Simulation summary

PdSbAs (space group P213); r2SCAN; Pd 4d partial density of states at the Fermi level per eV per Pd atom 0.10; Sb 5s partial density of states at the Fermi level per eV per Sb atom 0.030; Sb 5p partial density of states at the Fermi level per eV per Sb atom 0.25; As 4s partial density of states at the Fermi level per eV per As atom 0.026; As 4p partial density of states at the Fermi level per eV per As atom 0.30
RhMnCuO6 (space group C2/c); r²SCAN+U; E above hull 145 meV/atom; mass density 5.77 g/cm³
YAu2S4O16 (space group C2/m); r2SCAN; conduction-band density-of-states effective mass 9.4 m_0; effective density of states in the conduction band at 300 K 7.3e+20 per cm³; energy separation to the next conduction band of the same spin 0.19 eV; absolute energy difference between the majority- and minority-spin conduction band edges 0.00 eV; effective hole mass 5.1 m_0; mdh* 3.3 m_0
TiCrF6 (space group P-1); r²SCAN+U; Ti quadrupolar coupling constant CQ (absolute value) 52.5 MHz; maximum titanium nuclear quadrupole resonance (NQR) frequency 11.2 MHz
Na4Si23 (space group Pm-3n); r2SCAN; shortest Si–Si distance 2.32 Å; Na–Si nearest-neighbor distance 3.25 Å
Sc5Pt4In (space group P4/mmm); r2SCAN; bare plasma frequency ωpl 5.53 eV; vF,rms 6.30 ×10⁵ m/s; ρ0λ product 10.7 ×10⁻¹⁶ Ω m²; lowest plasma frequency ωp 4.35 eV; largest intraband plasma frequency 6.03 eV; resistivity–mean free path product along the best axis 9.26 ×10⁻¹⁶ Ω m²
In8RhSc2 (space group P4/mmm); r2SCAN; formation enthalpy -0.44 eV per atom
ZrNAt (space group Pmmn); r²SCAN+rVV10 shifted to the HSE06 gap; static index of refraction (electronic only) 2.58; electronic contribution to the dielectric constant 6.65; refractive index at 589 nm 2.77; long-wavelength refractive-index anisotropy 0.317; Δn(589 nm) 0.499; direct absorption onset at α = 1 μm⁻¹ 2.06 eV
AlAsS4 (space group P-42c); r²SCAN+rVV10; mean net atomic charge of Al from Bader analysis 2.35 e; mean net atomic charge of As from Bader analysis 1.17 e; mean net atomic charge of S from Bader analysis -0.88 e
GdMg3 (space group Fm-3m); r2SCAN (remark: metallic, and in good metals electrons carry most of the heat); K/G 1.42; longitudinal wave velocity 4.54 km s⁻¹; transverse elastic wave velocity vt 2.74 km s⁻¹; average sound velocity 3.03 km s⁻¹; Debye temp. 310 K; κ_min 0.66 W m⁻¹ K⁻¹
PdLaBa2O6 (space group Fm-3m); r2SCAN; Pd–O nearest-neighbor distance 1.97 Å; La–O nearest-neighbor distance 2.31 Å; Ba–O nearest-neighbor distance 3.03 Å
Pt3Ni2Nb3 (space group Immm); r2SCAN; average volume per atom 14.8 Å³ per atom